Computed values

fcc Ag Σ9 (221)[1-10] symmetrical tilt grain boundary with Te impurity, substituting on the most compressed Ag site, one solute atom per 0.76 nm² by DFT (r2SCAN) (remark: this method missed its lab check) → segregation energy from substitutional solution in bulk silver (negative when the solute is bound) 0.12 eV